Simulation summary

crystal, space group, case, functional, net moment [μB per atom]
CoCu3Al4 intermetallic, P4/mmm, "(110)-oriented surface, thickness t = 10.3 Å", WC, 0.04
Co3Ni2 intermetallic, R-3m, "(0001)-oriented surface, thickness t = 10.0 Å", GGA-PBEsol, 1.26
thallium chromium osmium oxide TlCrOsO6, P312, -, PBEsol+SOC, 0.30
V3CrRu4 intermetallic, Im-3m, -, r2SCAN meta-GGA, 0.56